Computed values

1. Mg2Bi2S4BrCl in Cm: hybrid DFT (HSE06) lowest ω_opt(Γ) (< 0 if imaginary) 38.29 cm⁻¹
2. AgTl2AsTe2 in I-4m2: DFT (LDA) density of states within about 0.2 eV of the Fermi energy 0.180 states/eV per atom